Crystal; Functional; Remark; SD across samples of the long-range migration barrier (from the deepest site), charge +1 [eV]
H_i in a-In-Ga-Zn-O (In:Ga:Zn = 4:1:1); DD-PBE0; "a learned potential made the glass; the activation energy is too high, to judge by measurements"; 0.27